| compound | system | functional | mixing enthalpy ΔH_mix with respect to SnGeSb4Te8 and SnGeSb4Se8 in the same 2D structure [meV/atom] |
|---|---|---|---|
| SnGeSb4Te6Se2 | freestanding sheet | PET-OMAD-S (machine-learned potential) | 15.03 |